{"compound": "AgCd2AlO4", "space_group": "I-42m", "system": "(100) surface, 5.1 Å film", "method": "HSE12s", "remark": "doubtful: this k-mesh is coarse for a metal", "ionization potential [eV]": 7.2}
{"compound": "BaSrPdAl", "space_group": "R3m", "system": "(11-20) surface, 4.4 Å film", "method": "DFT-PBEsol", "work function [eV]": 2.7}
{"compound": "Ni3 Pd3 Sn1 Sr2", "space_group": "P1, #1", "method": "DFT-HSE06", "volume [Å³ per atom]": 19}
{"compound": "Al1 Cr2 S6 Sc1", "space_group": "R3, #146", "system": "neutral Cr vacancy (VCr) (site 2 of 2), simulation box of 30 atoms", "method": "DFT-r2SCAN", "net spin moment of the cell [μB]": 12, "largest spin moment on one atom [μB]": 2.901}
{"compound": "Hf3 S4 Se2", "space_group": "P31m, #157", "system": "neutral S on the Se site (SSe), simulation box of 27 atoms", "method": "DD-PBE0+SOC", "calculated widest gap near the Fermi level [eV]": 1.499, "calculated gap between filled and empty levels [eV]": 1.499}
{"compound": "ordered WS1.5Te0.5", "space_group": "P3m1, #156", "system": "neutral Te vacancy (VTe) (site 2 of 2), 36-atom supercell, elemental reference states", "method": "HSE06+D3(BJ)", "remark": "doubtful: it includes the strain energy of another functional's geometry", "defect formation energy [eV]": 2.4}
{"compound": "Pt1 Se4 Sn1", "space_group": "P-3m1, #164", "method": "optB88-vdW", "density of states within about 0.4 eV of the Fermi level [states/eV per atom]": 0.199}
{"compound": "O1 Sb2 Sr2 Zn2", "space_group": "P63/mmc, #194", "system": "neutral Sr vacancy (VSr) (3-fold site), 42-atom supercell, elemental reference states", "method": "r²SCAN+D3(BJ)-ATM", "defect formation energy [eV]": 5.2}
{"compound": "Mg1 Ni4 O8", "space_group": "R-3m, #166", "system": "S-on-O substitution (SO) (3-fold site), on 1 of 16 sublattice sites", "method": "DFT-HSE06", "remark": "not the ground state", "calculated widest gap near the Fermi level [eV]": 1.700, "calculated gap between filled and empty levels [eV]": 1.700, "net spin moment of the cell [μB]": 4, "largest spin moment on one atom [μB]": 1.720}
{"compound": "TaWMo2P4", "space_group": "P3m1", "system": "(11-20) surface, 4.8 Å film", "method": "vdW-DF3-opt1", "remark": "doubtful: it includes the strain energy of another functional's geometry", "surface energy [J/m²]": 2.5}
{"compound": "CaSc4Ga5", "space_group": "P4/mmm", "system": "(110) surface, 9.5 Å film", "method": "DFT-r2SCAN", "surface energy [J/m²]": 1.1}
{"compound": "F6 Fr3 Ir1", "space_group": "Fm-3m, #225", "method": "DD-r²SCANH", "calculated widest gap near the Fermi level [eV]": 6.631, "calculated gap between filled and empty levels [eV]": 6.631}
{"compound": "Ni7 Pd2 Rh1", "space_group": "C2, #5", "method": "DFT-HSE06", "calculated band gap [eV]": 0.0}
{"compound": "Se1 Sn3 Te2", "space_group": "P-3m1, #164", "system": "Cl-on-Se substitution (ClSe), on 1 of 4 sublattice sites", "method": "DFT-HSE06", "remark": "doubtful", "net spin moment of the cell [μB]": 0.000, "largest spin moment on one atom [μB]": 0.000}
{"compound": "BaCo2Ga5", "space_group": "Immm", "system": "(010) surface, 10.3 Å film", "method": "DFT-r2SCAN", "work function [eV]": 3.8}
{"compound": "Ir1 K1 S2", "space_group": "R3m, #160", "system": "(11-20) facet, thickness t = 16.6 Å", "method": "DFT-r2SCAN", "ionization potential [eV]": 3.5}
{"compound": "Si1 Te2", "system": "neutral Te vacancy (VTe) (site 2 of 2) in a sheet, simulation box of 24 atoms", "method": "mBEEF", "ionization potential [eV]": 5.6}
{"compound": "KP2BiSe6", "space_group": "P21", "system": "neutral Se-on-Bi antisite, 40-atom cell", "method": "DFT-PBEsol", "remark": "doubtful", "net spin moment of the cell [μB]": 0.271, "largest spin moment on one atom [μB]": 0.064}
{"compound": "MnPd14Ga", "space_group": "P4/mmm", "system": "neutral H interstitial, 32-atom cell, from the pure elements", "method": "DFT-HSE06", "remark": "doubtful: it includes the strain energy of another functional's geometry", "defect formation energy [eV]": -0.2}
{"compound": "Ge1 N2 Sr1", "space_group": "I-42d, #122", "method": "DFT-HSE06", "lattice constant a [Å]": 5.621, "lattice constant c [Å]": 7.247, "density [g/cm³]": 5.461, "mean distance to the nearest neighbour [Å]": 2.049, "shortest distance between two atoms [Å]": 1.869}
{"compound": "As1 S1 Si1", "space_group": "P-1, #2", "system": "2D slab, 2L", "method": "revTPSS", "ionization potential [eV]": 5.4}
{"compound": "La2Cu4Zn3Ga", "space_group": "P-4m2", "system": "neutral Ga interstitial, 30-atom cell, from the pure elements", "method": "TM", "remark": "doubtful: it includes the strain energy of another functional's geometry", "defect formation energy [eV]": 0.2}
{"compound": "Hf2 N2 Se1", "space_group": "P63/mmc, #194", "system": "(11-20) facet, thickness t = 5.4 Å", "method": "HISS", "ionization potential [eV]": 7.1}
{"compound": "Ir5 W4 Zn1", "space_group": "P4/mmm, #123", "system": "neutral Ir vacancy (VIr) (site 2 of 3), simulation box of 40 atoms", "method": "DFT-PBEsol", "density of states within about 0.4 eV of the Fermi level [states/eV per atom]": 0.518}
{"compound": "CoAl6Si2", "space_group": "P31m", "system": "neutral Al vacancy (12-fold site), 27-atom cell, from the pure elements", "method": "vdW-DF2", "remark": "doubtful: it includes the strain energy of another functional's geometry", "defect formation energy [eV]": 0.7}
{"compound": "Ag1 B1 Pt2", "space_group": "P21/m, #11", "method": "mBEEF", "density of states within about 0.4 eV of the Fermi level [states/eV per atom]": 0.252}
{"compound": "ordered Pt3Ge1.5Si0.5", "space_group": "C2/m, #12", "method": "optB88-vdW", "density of states within about 0.4 eV of the Fermi level [states/eV per atom]": 0.365}
{"compound": "S3 Sr1 Y2", "space_group": "P-3m1, #164", "method": "DFT-PBEsol", "volume [Å³ per atom]": 22}
{"compound": "Mg1 Sc1 Zn3", "space_group": "Cmcm, #63", "system": "(0 0 1) facet, thickness t = 8.7 Å", "method": "DFT-r2SCAN", "work function [eV]": 4.3}
{"compound": "Ca1 Ir2 Zn4", "space_group": "I4/mmm, #139", "system": "(1 0 1) facet, thickness t = 4.1 Å", "method": "DFT-r2SCAN", "density of states within about 0.2 eV of the Fermi level [states/eV per atom]": 0.452}
{"compound": "Al1 Cs1 H2", "space_group": "Cmcm, #63", "method": "DFT-HSE06", "lattice constant a [Å]": 6.072, "lattice constant b [Å]": 13.04, "lattice constant c [Å]": 4.861, "density [g/cm³]": 2.793, "mean distance to the nearest neighbour [Å]": 2.010, "shortest distance between two atoms [Å]": 1.676}
{"compound": "Ca2SnTe3", "space_group": "P-3m1", "system": "(11-20) surface, 8.9 Å film", "method": "HISS", "calculated smallest direct gap [eV]": 2.150}